When InPt2Np2 (space group P4/mbm, no. 127) is calculated with r2SCAN meta-GGA, the calculated band gap is 0.0 eV.

We ran r2SCAN meta-GGA on VScSi (space group P-62m, no. 189) and found that its magnetic moment per atom is 0.0 μB per atom.

We ran DFT (PBE) on Fe2USiC (space group Cmcm, no. 63) and found that its magnetic moment per atom is 0.0 μB per atom.

We ran r2SCAN meta-GGA on Sn3Ir2RhZr3 (space group P-62c, no. 190) and found that its magnetic moment per atom is 0.0 μB per atom.